{"formula": "Pt", "sg": "Fm-3m", "case": "substitutional Y on the Pt site at the 1/2⟨110⟩ 60° dislocation, 1/2⟨110⟩(111) slip system, dislocation line along ⟨110⟩, one defect every 8.3 Å along the dislocation", "xc": "DFT-PBEsol", "bulk value of the shortest Y bond length [Å]": 2.77, "Lowdin charge of Y, bulk [e]": -0.25}